formula, system, functional, remark, E_vac − E_CBM [eV]
Zr2SnPtSe8, "ultrathin sheet, -1.6% uniaxial strain along a shortest lattice vector", DFT-LDA, -, 5.33
CdGeCl6, sheet, HSE06+D3(BJ), -, 4.85
indium monoselenide, "ultrathin sheet, +4% uniaxial strain along a shortest lattice vector, other dimensions held", rSCAN, -, 3.86
chromium sulfide bromide, ultrathin sheet, DFT-LDA, -, 5.30
bismuth oxyiodide, "ultrathin sheet, +2% uniaxial strain along a shortest lattice vector", DFT-LDA, -, 4.99
palladium ditelluride, "ultrathin sheet, +2% biaxial strain in its plane", DFT (PBEsol), -, 4.02
GeSe, "sheet, +2% uniaxial strain in its plane, at right angles to a shortest lattice vector", DFT (PBE), -, 3.39
ordered WS0.5Se1.5, "ultrathin sheet, +3% uniaxial strain in its plane, at right angles to a shortest lattice vector, other dimensions held", DFT (PBEsol), doubtful, 3.74
zirconium diselenide, ultrathin sheet, rVV10, -, 5.16
SnGeSb4Te8, ultrathin sheet, DFT (PBEsol), -, 4.23
cobalt dioxide, "ultrathin sheet, +3.2% uniaxial strain in its plane, at right angles to a shortest lattice vector, other dimensions held", r2SCAN meta-GGA, -, 7.85
indium monosulfide, "ultrathin sheet, -0.75% uniaxial strain in its plane, at right angles to a shortest lattice vector", HSE06@PBE, -, 4.41
gallium oxychloride, ultrathin sheet, HSE06@PBE, -, 6.45
W3S5Te, ultrathin sheet, DFT (PBE), doubtful, 3.37
MoSSe, ultrathin sheet, HSE06 hybrid DFT, doubtful, 3.45
ZrSn2S6, "ultrathin sheet, +0.5% biaxial strain in its plane", DFT (PBE), -, 5.76
ordered AlTe0.5Se0.5, ultrathin sheet, HSE06 hybrid DFT, doubtful, 3.42
Bi2S3, "sheet, +2.4% biaxial strain in its plane", DFT (PBEsol), -, 5.65
tin telluride, "ultrathin sheet, -0.75% uniaxial strain in its plane, at right angles to a shortest lattice vector", DFT (PBE), "doubtful: the k-points may have missed a band edge, or a crossing of bands", 3.44
Bi2Te2Se, "ultrathin sheet, -2% biaxial strain in its plane", r2SCAN+D3(BJ), -, 4.11
GeSb2Se4, sheet, vdW-DF-cx, doubtful, 4.81
platinum diselenide, ultrathin sheet, HSEsol, -, 4.29
GST124, ultrathin sheet, DFT (PBEsol), doubtful, 4.20
molybdenum disulfide, ultrathin sheet, HSE06@PBE, -, 3.70
In4AlGaSe6, ultrathin sheet, DFT (PBE), doubtful, 4.14
Al2SeS, sheet, HSE06@PBE, doubtful, 3.76
ordered MoS0.5Se1.5, ultrathin sheet, rev-vdW-DF2, doubtful, 3.82
CrAsS4, "ultrathin sheet, +0.75% biaxial strain in its plane", DFT (PBE), not the ground state, 5.33
ZrSn3S8, sheet, DFT (PBE), -, 6.04
ScTeCl, sheet, DFT (PBE), -, 4.97
InBiSb4Se6Te3, sheet, HSE06@PBE, doubtful, 4.55
HfZr2S6, "ultrathin sheet, +3% uniaxial strain in its plane, at right angles to a shortest lattice vector, other dimensions held", HSE06@PBE, -, 4.75